DFT results

PtSrBaI (P2$_{1}$/m, #11) was studied in HSE06, where its theoretical electronic band gap equals 0.00 eV.
Within HISS, Lu2AsBi (R-3m) (+1.2% biaxial strain in the (0001) plane) is found to have a theoretical electronic band gap of 0.00 eV.
Within r2SCAN, K3F2Cl (P-3m1) is found to have a theoretical electronic band gap of 5.44 eV.
Within r2SCAN, η-AuSn4 (Ccce) (-3% uniaxial strain along [100]) is found to have a theoretical electronic band gap of 0.00 eV.